Simulation summary

We ran r²SCAN+rVV10 on a W5Si3(110) (I4/mcm)/TiO2(100) (P4_2/mnm) stack and found that its shortest distance across is 1.95 Å and its interface dipole is -0.804 eV.
When a ZrN(100) (Fm-3m)/BP(100) (F-43m) stack is calculated with r²SCAN+rVV10, the shortest distance across is 1.54 Å and the interface dipole is -2.57 eV.
When a HoRh(100) (Pm-3m)/CaO(100) (Fm-3m) stack, lattice match 2 is calculated with r²SCAN+rVV10, the shortest distance across is 2.25 Å and the interface dipole is 2.42 eV.
We ran r²SCAN+rVV10 on P-6m2 MoP(10-10) on Fd-3m C(100) and found that its shortest distance across is 1.79 Å and its interface dipole is 0.0324 eV.
We ran r²SCAN+rVV10 on a Zr(0001) (P6_3/mmc)/Al5C3N(0001) (P6_3/mmc) stack and found that its shortest distance across is 2.45 Å and its interface dipole is 0.846 eV.
We ran r²SCAN+rVV10 on a TiAlN2(110) (P4/mmm) [rock salt (100)]/As2Se3(010) (P2_1/c) stack and found that its shortest distance across is 2.53 Å and its interface dipole is -2.21 eV.
We ran r²SCAN+rVV10 on a ZrW2(110) (Fd-3m)/CuAlS2(110) (I-42d) stack and found that its shortest distance across is 2.38 Å and its interface dipole is -0.414 eV.
We ran r²SCAN+rVV10 on a HgIn(10-14) (R-3m)/SiC2N4(111) (Pn-3m) stack and found that its shortest distance across is 2.27 Å and its interface dipole is -0.206 eV.